First-principles data

Ca₃N (space group #193) was studied in r2SCAN+rVV10, where its calculated band gap equals 0.00 eV.

Within r²SCAN, CuGe₄P₃ (space group #38) is found to have a formation enthalpy of -0.10 eV atom⁻¹.